DFT results

Crystal	Case	Functional	Remark	log10 of the unblocked reaction probability per gas-surface encounter at 300 °C (no blocking by the layer)
HCHO* → CH2* + O* on Ru(0001) with 1.3 2,4-dimethylpentadienyl ligands per nm² preadsorbed	1.59 nm² cell, dmpd: 2,4-dimethylpentadienyl	harmonic transition-state theory on optB88-vdW//rev-vdW-DF2	the same calculation in rev-vdW-DF2 missed its lab check on clean surfaces' barriers; any barrier to entering the layer is left out	-0.6